Computed values

With r2SCAN+rVV10 with HSE06 band edges, we obtain for the cubic InAs(110)/tetragonal CaCrO4(101) heterointerface a ΔEv (film relative to the substrate) of 2.86 eV and a ΔEc (film relative to the substrate) of -0.407 eV.

Calculations on a monoclinic Cu2SiS3(010)/cubic Si(100) junction with r2SCAN+rVV10 yield a work per unit area to separate the interface into two free surfaces of 1.22 J/m², a shortest nearest-neighbor distance across the interface of 2.17 angstrom and a dipole potential step across the interface of 0.444 eV.

With r2SCAN+rVV10, we obtain for a cubic Pd(110)/tetragonal SnO2(110) junction (remark: this method failed a lab check: work of separation) a work per unit area to separate the interface into two free surfaces of 1.66 J/m².

With r2SCAN+rVV10, we obtain for a cubic LaAlO3(110)/rhombohedral Bi2Te3(0001) junction a work per unit area to separate the interface into two free surfaces of 0.372 J/m², a shortest nearest-neighbor distance across the interface of 3.17 angstrom and a dipole potential step across the interface of 0.0677 eV.

With r2SCAN+rVV10, we obtain for In(101)/NaCl(110) (remark: this method failed a lab check: a work of adhesion's change between two substrates) a reversible work per unit area to separate the interface into two free surfaces of 0.330 J/m², a min(W_sep, 2γ_metal) of 0.329 J/m² and a contact angle of 111 deg.

Calculations on Y6C3Se2 [C2/m] with DFT (r2SCAN) yield a shear modulus of elasticity of 58 GPa and a Young's modulus of elasticity of 142 GPa.

With HSE06+SOC, we obtain for the junction between GaAs0.6875P0.1875Sb0.125 and Ge on Ge(110) a ΔEv (first layer relative to the second layer) of -0.459 eV, a computed band gap of the first layer of 1.25 eV and a computed band gap of the second layer of 0.716 eV.

With r2SCAN+rVV10, we obtain for a cubic AlSb(110)/cubic LiBr(110) junction, fit 2 a work per unit area to separate the interface into two free surfaces of 0.328 J/m², a shortest nearest-neighbor distance across the interface of 2.49 angstrom and a dipole potential step across the interface of 1.09 eV.

Calculations on the trigonal SrSb2O6(11-20)/monoclinic ZrSe3(001) heterointerface with r2SCAN+rVV10 with HSE06 band edges yield a ΔEv (film relative to the substrate) of -2.54 eV and a ΔEc (film relative to the substrate) of 1.37 eV.

Calculations on P21 Te2O5(001) on Pmn21 Te2SO7(110) with r2SCAN+rVV10 yield a work per unit area to separate the interface into two free surfaces of 0.643 J/m², a shortest nearest-neighbor distance across the interface of 2.06 angstrom and a dipole potential step across the interface of -0.535 eV.

With r2SCAN+rVV10, we obtain for InOBr on ZrSeS a binding energy per unit area of 10.8 meV/Å^2, a van der Waals gap of 3.35 angstrom and an interlayer dipole step of -0.0471 eV.

With r2SCAN+rVV10, we obtain for Fm-3m Cu(111) on P63/mmc MoS2(0001) (remark: this method failed a lab check: work of separation) a work per unit area to separate the interface into two free surfaces of 0.849 J/m².

Calculations on a rhombohedral MgAl2Se4(0001)/rhombohedral RbLaSe2(0001) junction with r2SCAN+rVV10 yield a work per unit area to separate the interface into two free surfaces of 0.132 J/m², a shortest nearest-neighbor distance across the interface of 3.43 angstrom and a dipole potential step across the interface of 0.748 eV.

Calculations on the junction between AlAs1−xPx (x = 0.0625) and AlxGa1−xAs (x = 0.75) on GaAs(001) with HSE06+SOC yield a ΔEc (second layer relative to the first layer) of 0.157 eV, a ΔEv (first layer relative to the second layer) of -0.183 eV, a computed band gap of the first layer of 1.99 eV and a computed band gap of the second layer of 1.96 eV.

With r2SCAN+rVV10, we obtain for a cubic Th3P4(110)/trigonal SiO2(01-11) junction a shortest nearest-neighbor distance across the interface of 2.15 angstrom.

With DFT (r2SCAN), we obtain for the Ru3Tc–a-ZrO2 interface (remark: a learned potential made the glass) a Φm of the separated electrode of 4.50 eV and an unrelaxed interfacial separation energy per unit area of 2.28 J/m².

Calculations on P21/m MoTe2(001) on Fd-3m LuIr2(100) with r2SCAN+rVV10 yield a work per unit area to separate the interface into two free surfaces of 1.46 J/m², a shortest nearest-neighbor distance across the interface of 2.58 angstrom and a contact potential difference of -0.162 eV.

With r2SCAN+rVV10, we obtain for Fm-3m Ni(111) on C2/m In2Si2O7(010) a shortest nearest-neighbor distance across the interface of 1.99 angstrom and a dipole potential step across the interface of 0.545 eV.

Calculations on a hexagonal Ti2GaC(0001)/cubic BN(100) junction, fit 2 with r2SCAN+rVV10 (remark: this method failed a lab check: work of separation) yield a work per unit area to separate the interface into two free surfaces of 5.69 J/m².

Calculations on Pm-3m BaSnO3(100) on P63/mmc MoSe2(0001) with r2SCAN+rVV10 with HSE06 band edges yield a ΔEv (film relative to the substrate) of -1.03 eV and a ΔEc (film relative to the substrate) of 0.155 eV.

With r2SCAN+rVV10, we obtain for a hexagonal Ni3N(11-21)/orthorhombic InSbS3(001) junction a shortest nearest-neighbor distance across the interface of 2.11 angstrom and a dipole potential step across the interface of 0.351 eV.

Calculations on hexagonal C(0001) deposited on orthorhombic Zr3N4(100) with r2SCAN+rVV10 with HSE06 band edges (remark: this method failed a lab check: a barrier's change between two metals on one substrate) yield an n-SBH of 1.35 eV and a p-SBH of 0.601 eV.

With r2SCAN+rVV10, we obtain for a tetragonal MoSi2(110)/tetragonal SrZnF4(001) junction, fit 2 a shortest nearest-neighbor distance across the interface of 1.89 angstrom and a dipole potential step across the interface of 0.421 eV.

With r2SCAN+rVV10 with HSE06 band edges, we obtain for the tetragonal InGaSb2(112) [zincblende (110)]/cubic ZrO2(110) heterointerface a ΔEv (film relative to the substrate) of 3.44 eV and a ΔEc (film relative to the substrate) of -1.44 eV.